crystal; space group; system; functional; remark; result
gaseous CoO(OH)⁻; -; quartet, anion of: hydroxooxocobalt; ωB97X-D3(BJ); -; "charge on the Co atom from Hirshfeld population analysis (HPA) 0.02 e; Hirshfeld atomic charge of the terminal O on the Co centre -0.61 e; Hirshfeld charge on the hydroxyl group -0.40 e; Hirshfeld ρs(Co) 2.43; unpaired spin population on the terminal O of the central Co from Hirshfeld analysis 0.50; unpaired spin population on the hydroxyl ligand from Hirshfeld analysis 0.07"
Si at the coincidence interface of Rh(111) with Si-terminated 3C-SiC(111); -; areal solute density 1/0.75 nm⁻², commensurate 4:3 surface cells, θ = 30°, ε(SiC) = 0.7%, 0.7%; r²SCAN; "not checked against measurements; an idealized interface, with no sites tried inside the SiC; the conductor would break within itself first"; solute free-surface segregation energy, Rh fracture surface vs bulk Rh substitutional site (negative if favourable) -0.60 eV
a rearranged form of bare C54-TiSi2(001), after adsorbing 11.5 Cl per nm²; -; 1.57 nm² cell; r2SCAN+rVV10; a rebuilt layer, which a real surface needn't reach; "φ 5.41 eV; Δφ vs. the unmodified surface 0.90 eV"
Cu (copper); Fm3̄m; cleavage along a (111) plane doped with Ga at Cu sites, 4.52 Ga atoms/nm² (1 per 4 primitive surface cells), charge-neutral supercell, cleaved between atomic layers 2.06 Å apart; r²SCAN; this method missed its lab check; "change in relaxed ideal work of fracture per Ga atom (energy at the new surface minus that in the bulk, negative if embrittling) -0.56 eV; relative change in relaxed work of separation with respect to the pure crystal -12.8 %"
amorphous Ga2O3; -; "O atom (bonded to 3 Ga; 2.60 Å from the defect) at an O vacancy (charge +2; the missing O was bonded to 3 Ga; nearest metals Ga at 2.0 Å, Ga at 2.1 Å, Ga at 2.7 Å, Ga at 3.0 Å and Ga at 3.0 Å)"; LAK on r2SCAN geometries; "such values missed their lab check; a learned potential made the glass"; ¹⁷O quadrupole coupling constant (C_Q) 4.05 MHz
a-In–Ga–Zn–O with cation ratio In:Ga:Zn = 10:1:1; -; "In atom (bonded to 6 O; to 5 O without the defect; 3.73 Å from the defect) at an O vacancy (charge 0; the missing O was bonded to 3 In; nearest metals In at 1.7 Å, In at 2.1 Å, In at 2.1 Å, In at 3.1 Å and In at 3.6 Å)"; r²SCAN; "such values missed their lab check, which had only other elements; a learned potential made the glass"; "¹¹⁵In C_Q 255 MHz; asymmetry ηQ of the quadrupole coupling tensor 0.78"
amorphous TiO₂ with 4.1 OH per 100 Å² of surface; -; "reaction C5H13O2Si* + H* → C3H8 + C2H6O2Si* at a full inhibitor layer of trimethoxy(propyl)silane (bound by Si(nPr)(OMe)3 + H* → SiC5H13O2* + CH4O; 2.0 per nm²), surface cell area 1.46 nm²"; ωB97M-V//r2SCAN+rVV10; "r2SCAN+rVV10 missed its lab check on layers' densities and losses; one patch of a glass that a learned potential made; other bonds change too"; "E_rxn, adsorbed final state 0.09 eV; reaction energy with products at infinite separation 0.42 eV; by-product desorption energy 0.33 eV"
substitutional F on the O site in amorphous In-Zn-O (In:Zn = 1:2); -; q = +1, μ3-fluoride, Zn–F = 2.11 Å, In–F = 2.15 and 2.21 Å; r²SCAN; a learned potential made the glass; "highest harmonic LVM wavenumber of the defect in a rigid host 394 cm⁻¹; net atomic charge of that F from Bader analysis -0.80 e"
PtAl₂ (platinum dialuminide); Fm3̄m; decohesion between adjacent (100) planes, cubic fluorite, opposite faces terminated by Pt and Al respectively, layer spacing 1.47 Å at the cleavage plane; r²SCAN; -; "rigid-body separation energy E_sep at a crack opening of 0.15 Å 0.083 J/m^2; rigid-body separation energy E_sep at a crack opening of 0.3 Å 0.292 J/m^2; rigid-body separation energy E_sep at a crack opening of 0.45 Å 0.579 J/m^2; rigid-body separation energy E_sep at a crack opening of 0.6 Å 0.908 J/m^2; rigid-body separation energy E_sep at a crack opening of 0.7 Å 1.137 J/m^2; rigid-body separation energy E_sep at a crack opening of 0.8 Å 1.366 J/m^2"
the bcc Mo(110) / CrB-type HfAl(001) junction; -; listed from the bottom up, matched at 12:5 surface cells, strained by up to 2.6%, close-packed rows parallel; PBEsol + SOC + Landauer transport; "the same calculation in r2SCAN missed its lab check on sharp joins of pure metals; an idealized interface"; "RA 2.90 fΩ m²; average electron reflection coefficient, incident from the bottom Mo 81.1 %; average reflection probability of electrons arriving from the overlying HfAl 45.6 %; area-normalised Landauer conductance, G/A 0.2184 ×10¹⁵ S/m²"
hydroxylated monoclinic HfO2(-111), with 2.3 terminal OH and 2.3 bridging OH per nm²; -; "surface O atom (bonded to H and 2 Hf; 0.3 Å below the adsorbate-free surface's top heavy atom) beside the adsorbed product of the step O-H* + RuCp2 → O-Ru(C5H5)* + CpH, coverage 0.76 per nm²"; r2SCAN+rVV10; the product may have lower forms; "O-H bond distance 0.96 Å; shortest O-Hf bond distance 2.17 Å; largest bond length d(O–Hf) 2.30 Å"
Ru(0001): cyclo[CCHCH(O)CH₂CH₂CH]* → cyclo[CCCH₂CH₂CH(O)CH]* + H*; -; -; harmonic transition-state theory on r2SCAN+rVV10//rev-vdW-DF2; the same calculation in rev-vdW-DF2 missed its lab check on barriers; "log₁₀ of the forward rate constant kf (s⁻¹) at 200 °C 9.8; log₁₀ of the forward rate constant kf (s⁻¹) at 300 °C 10.4; log₁₀ of the forward rate constant kf (s⁻¹) at 400 °C 10.9; 300 °C reverse rate constant per site at unit coverages, log10(k/s⁻¹) 6.4"
amorphous ternary oxide containing indium and zinc in a mole ratio of 1 to 1; -; "Zn atom (bonded to 4 O; 3.39 Å from the defect) at an O vacancy (charge 0; the missing O was bonded to 3 In and 1 Zn; nearest metals In at 2.0 Å, In at 2.4 Å, Zn at 2.6 Å, In at 2.8 Å and Zn at 3.4 Å)"; HSE06 on r2SCAN geometries; "such values missed their lab check; a learned potential made the glass"; C_Q(⁶⁷Zn) 50.0 MHz
InGaZnO₄ (indium gallium zinc oxide); P2/m; Nᵢ, Ga and Zn ordered in rows, charge +2, spin 1/2, about Cs symmetry, nucleus: Zn with 3 O at 1.94 to 1.96 Å, 2.99 Å from the atom with the most spin, mean of 2 alike; r2SCAN on HSE06 geometries; -; "⁶⁷Zn electric quadrupole coupling e²qQ/h 36.1 MHz; ∫(ρ↑ − ρ↓) dV over the atom's Voronoi cell 0.005 electrons"
an isolated pair of neutral O and Ag atoms; -; lowest electronic state found, head-on collision, by centre-of-mass energy; scalar-relativistic Hartree-Fock; not checked against measurements; "r_min at 1 eV 1.730 Å; r_min at 3 eV 1.590 Å; r_min at 10 eV 1.359 Å; r_min at 30 eV 1.124 Å; r_min at 100 eV 0.868 Å; r_min at 300 eV 0.656 Å"
N out-diffusion at the Al-terminated θ-CuAl₂(001) surface; -; most weakly bound atom of a 9.6 atoms/nm² N adlayer (7 per cell), the rest remaining adsorbed, from its most stable site at a depth of 2.15–4.3 Å to its most stable subsurface site within 2.15 Å of the surface; BEEF-vdW on rescaled rev-vdW-DF2 geometries; "not checked against measurements; the layer reconstructs the surface, and other reconstructions may be lower; a whole plane shifted sideways, so it may depend on the slab's size; metastable, as a structure with another adatom moved lies lower; a lower minimum on the inner side makes the barrier from there higher; the saddle leads to a state with another adatom moved"; overall energy barrier without zero-point correction 1.06 eV
clean (010) face of orthorhombic NiSi (Pnma, shortest axis b); -; Br atom (bonded to Si of the surface) of adsorbed atomic Br, at a coverage of 0.89/nm²; RPBE ΔSCF on r2SCAN+rVV10 geometries; "not checked against measurements; the thin slab distorts; the surface is metastable, as it has a lower form"; chemical shift of the bromine 3d5/2 binding energy relative to bromine bonded to hydrogen in HBr vapour, corrected by adding the work function of the adsorbate-free surface -3.93 eV
gas-phase abstraction pathway from SiH₂(CH₃)₂ + OH to SiH(CH₃)₂ + H₂O; -; -; transition-state theory with Eckart tunneling on ωB97M-V//ωB97X-D3(BJ); overstated, as the saddle lies below the reactants; "common logarithm of the high-pressure limiting rate coefficient in cm³ molecule⁻¹ s⁻¹ at 100 °C -10.7; common logarithm of the high-pressure limiting rate coefficient in cm³ molecule⁻¹ s⁻¹ at 200 °C -10.8; common logarithm of the high-pressure limiting rate coefficient in cm³ molecule⁻¹ s⁻¹ at 300 °C -10.9; common logarithm of the high-pressure limiting rate coefficient in cm³ molecule⁻¹ s⁻¹ at 400 °C -10.9"
Nb (columbium); Im3̄m; free-standing (110) slab, 0.94 nm thick,, 4 ML, T = 300 K, I ∥ [11̄1̄]; r²SCAN; not checked against measurements; "conductance per unit width in the ballistic limit 16.2 G₀/nm; ballistic conductance normalised to cross-sectional area 1.34 ×10¹⁵ S/m²; ballistic conductance per unit area normalised by its bulk value 0.722; σ/σ_bulk in the constant relaxation time approximation with τ = τ_bulk 0.598"
[Mn(HO₂)(OH)(H₂O)₄] dissolved in water; -; "octahedral, sextet, ligand bound by 1 O, protonated at O; ligand, in any protonation state: peroxide"; ωB97M-V/SMD//B3LYP-D4 with no outer waters; -; "Mn partial atomic charge (IAO) 1.41 e; q_IAO(HO₂ ligand) -0.78 e; mean q_IAO per H₂O ligand 0.04 e; hydroxide ligand IAO charge -0.81 e; IAO charge on the most positive H 0.428 e; net spin population (α − β) on Mn 4.78"
amorphous SiO2 with 4.1 Si-CH3 per nm²; -; band of the antisymmetric C-H stretch of CH3 bonded to Si (11 modes per cell), 1.5 nm² surface cell; rev-vdW-DF2; "such values missed their lab check in r2SCAN+rVV10; one small patch, and a learned potential made the glass"; intensity-weighted average harmonic wavenumber 3049 cm⁻¹
individual Rh atom on an uncovered InAs(110) substrate; -; -; transition-state theory on PBEsol with r2SCAN+rVV10's prefactor; "the same calculation in r2SCAN+rVV10 missed its lab check on barriers; the adatom is metastable, as it's lower once it enters or rearranges the surface; it lies within the top layers, so is no ordinary adatom"; "jump rate per path along the easiest diffusion direction at 25 °C 8.2 s⁻¹; jump rate per path along the easiest diffusion direction at 100 °C 1600 s⁻¹; jump rate per path along the easiest diffusion direction at 250 °C 630000 s⁻¹; jump rate per path along the easiest diffusion direction at 400 °C 1.8e+07 s⁻¹"
gas-phase dissociative ionization e⁻ + SiI(OMe) → SiI + OCH3⁺ (rearranged) + 2 e⁻; -; -; ωB97M-V//ωB97X-D3(BJ); not checked against measurements; reaction threshold energy from thermochemistry at 0 K 11.88 eV
Rh; Fm-3m; Sb on Rh's site at the intrinsic stacking fault on (111); PBEsol on r2SCAN geometries; not checked against measurements; ΔE_seg (site adjacent to the fault plane, nearest position, negative = segregation favored) -0.094 eV
Mn substituting for Al at the Σ5 (210)[001] symmetric tilt grain boundary in L12 Al3Sc; -; one solute atom per 1.12 nm²; PBEsol; not checked against measurements; solute-induced change in the work of separation per solute atom in the Rice-Wang model, lowest-energy site on either fracture surface (negative = embrittling) 0.63 eV
atomic O adsorbed on Al-terminated RuAl(100) precovered with 16.7 O per nm²; -; 1.07 nm² cell; RPBE//rev-vdW-DF2; "the same calculation in rev-vdW-DF2 missed its lab check on clean surfaces; the surface itself rearranges; the layer rearranges into a lower form than its reference; the layer has a lower arrangement that the search missed"; "formation energy relative to H₂O(g) and H₂(g) -2.58 eV; shift in adsorption energy vs. the clean surface (positive if weaker) -1.75 eV"
gaseous Ni(EtCp)⁺; -; triplet, cation of: (ethylcyclopentadienyl)nickel; ωB97X-D3(BJ); a ground state's spin is unsure; "shortest center-to-ligand Ni-C distance 2.137 Å; maximum centre-to-ligand Ni–C distance 2.151 Å"
wurtzite AlN with In on 8.33% of the cation sites and Lu on 8.33% of the cation sites; -; stress-free, one quasi-random Al40In4Lu4N48 cell; r2SCAN+rVV10; -; "mean qB(Al) 2.49 e; mean qB(In) 1.55 e; mean qB(Lu) 1.92 e; mean qB(N) -2.37 e"
otherwise H-covered Ge(001)-2×1; -; "reaction Si2H6(g) → SiH3* + SiH3* (dissociative adsorption; SiH3 goes to the Ge atom and SiH3 to the Sn atom) at the two atoms of one dimer (bare Ge and bare Sn), 2.56 nm² cell"; transition-state theory on HSE06-D3(BJ)//r2SCAN+rVV10 with a ωB97M-V cluster correction; r2SCAN+rVV10 missed its lab check on barriers; "log10 of the reaction rate per free site in s⁻¹ from the gas at 1 Torr and 300 °C 2.5; log10 of the reaction rate per free site in s⁻¹ from the gas at 1 Torr and 400 °C 2.3; log10 of the reaction rate per free site in s⁻¹ from the gas at 1 Torr and 500 °C 2.3; log k (base 10, s⁻¹) referenced to the adsorbed state, T = 300 °C 8.5; log k (base 10, s⁻¹) referenced to the adsorbed state, T = 400 °C 9.0; log k (base 10, s⁻¹) referenced to the adsorbed state, T = 500 °C 9.3"
(001)-oriented Si with an otherwise Cl-saturated 2×1 surface reconstruction; -; reaction SiH3Cl(g) → SiH2Cl* + H* (dissociative adsorption) at the two atoms of one dimer (bare Si and bare Si), cell area 2.36 nm²; transition-state theory on RPBE//r2SCAN+rVV10; r2SCAN+rVV10 missed its lab check on barriers; "log10 of the reaction rate per free site (s⁻¹) from the gas phase at 1 Torr and 400 °C 0.2; log10 of the reaction rate per free site (s⁻¹) from the gas phase at 1 Torr and 600 °C 0.6; log10 of the reaction rate per free site (s⁻¹) from the gas phase at 1 Torr and 800 °C 0.9; log10 of the reaction rate per free site (s⁻¹) from the gas phase at 1 Torr and 1000 °C 1.2"
GaN (gallium mononitride); -; Ti_Ga, spin-polarized, total moment 0 μB at charge state +1 and 1 μB at charge state 0; r2SCAN + one-dimensional multiphonon theory with HSE06 coupling; "one charge would lose its carrier to a band; other routes probably dominate; depends on where the coupling is taken; such values missed their lab check badly, and real capture can be far faster"; σn(T = 300 K) for direct multiphonon capture of an electron at a defect of charge +1 1.6e-23 cm²
interstitial O inside the layer in free-standing monolayer BiOCl; -; -; HSE06; "the same atoms are lower as another defect; such values missed their lab check"; "(2+/0) level relative to the valence band maximum 0.69 eV; (2+/0) level's depth below the conduction band minimum 3.08 eV; (+2/0) charge transition level relative to the vacuum level -7.49 eV"